Q: What does r²SCAN give for the Mn-F complex (substitutional Mn and off-center substitutional F on two Co sites) in cobalt metal (Co) (Fm-3m) (108-site cell, d_pair = 2.94 Å, site-to-site distance 2.48 Å, no host neighbors in common, CN(F–Co) = 4)?
A: The shortest F-Co distance is 2.09 Å and the displacement of F off the lattice site is 0.71 Å.

Task: estimate the optB86b-vdW on r2SCAN geometries result for Os migration by the vacancy mechanism in HfC (Fm-3m) (on C's site, paired with a vacancy of C) (remark: not checked against measurements).
Answer: solute-vacancy binding energy (positive if they attract) 0.59 eV

Q: What does r2SCAN on HSE06 geometries give for a vacancy–silicon defect pair (V_Hf–Si_Hf) in hafnium orthosilicate (HfSiO4) (I41/amd) (charge -1, spin 1/2, about C1 symmetry, nucleus: Si with 4 O at 1.59 to 1.67 Å, part of the defect, 3.94 Å from the atom with the most spin)?
A: The net spin on the atom (in its Voronoi cell) is 0.000 electrons.

Q: What does r2SCAN on HSE06 geometries give for the tungsten interstitial (W_i) in hexagonal gallium(III) nitride (charge +2, spin 1, about Cs symmetry, nucleus: Ga with 4 N at 1.90 to 2.00 Å, 2.84 Å from the atom with the most spin, mean of 2 alike)?
A: The quadrupole coupling eQVzz/h of ⁶⁹Ga is -23.0 MHz and the net spin on the atom (in its Voronoi cell) is 0.015 electrons.

Task: estimate the RPBE on r2SCAN geometries result for Ag substituting for Ru in amorphous Ru72B28 (averaged over the different sites) (remark: not checked against measurements; a learned potential made the glass; some hops differ from the host atom's; sites were chosen for an easy hop of the host's atom).
Answer: binding energy to a neighbouring Ru vacancy (positive if they attract) 0.43 eV

Task: estimate the r2SCAN+rVV10 with HSE06 band edges result for O on Te's site in rhombohedral Bi2Te3 (R-3m) (on the 6c site with 3 Bi + 2 Te neighbours at a mean 3.36 Å) (remark: this method missed its lab check).
Answer: only stable charge 0.00 e

Q: What does ωB97M-V//r2SCAN+rVV10 with a CCSD(T) cluster correction give for the etch step (*O)2Si(OH)2 + H2O(g) → (*O)Si(OH)3 + *OH (H2O breaking the Si-O back bond) on amorphous SiO2 with a surface OH concentration of 4.1 × 10¹⁴ cm⁻² (initial d(Si–O) = 1.60, 1.63, 1.64, 1.64 Å at one Si site, 1.45 nm² supercell) (remark: r2SCAN+rVV10 missed its lab check on barriers; a higher saddle may lie on the way; one patch of a glass that a learned potential made; one site of one small amorphous model; the surface is metastable, as it has a lower form)?
A: The reverse barrier is 1.09 eV.

Q: What does r2SCAN+rVV10 give for the polar o-phase of ZrO2 (Pca2₁) ((011) orientation, +2% biaxial strain, uniform P reversal, polar ↔ spacer layer exchange) (remark: this method missed its lab check; real films switch at far lower fields)?
A: The intrinsic coercive field from the path's steepest slope (forward) is 9.9 MV/cm and the intrinsic coercive field from the path's steepest slope (backward) is 9.6 MV/cm.

Task: estimate the r²SCAN result for InSb (F-43m) with Cd on 6.25% of the In sites (9.0×10²⁰ cm⁻³) (periodic array of neutral dopants, at the undoped r2SCAN+rVV10 lattice, no spin-orbit coupling) (remark: not checked against measurements).
Answer: dopant scattering potential for holes (rms matrix element times cell volume, between states 0.68 Å⁻¹ apart and 0.27 eV from the band edge) 72 eV Å³

Task: estimate the GGA-PBEsol result for diffusion of the O self-interstitial in bulk corundum Al2O3 (charge state q = 0) (remark: the same calculation in r2SCAN missed its lab check).
Answer: migration barrier 1.11 eV

Task: estimate the rev-vdW-DF2 result for the reaction ScCp2* → Sc(cyclo[CCHCHCHCH])(Cp)* + H* on Sc/Si-terminated ScSi(010) (axes c < a < b) (remark: this method missed its lab check).
Answer: activation barrier from the adsorbed reactant 0.71 eV

Task: estimate the r²SCAN result for Al substituting for Hf at the (100) twin boundary in monoclinic HfO2 (most stable site, charge -1, one solute atom per 1.10 nm²) (remark: no finite-size charge correction).
Answer: shortest Al-O distance from the solute 1.84 Å, Bader charge of the Al solute 2.59 e and Voronoi volume of the Al solute 8.4 Å³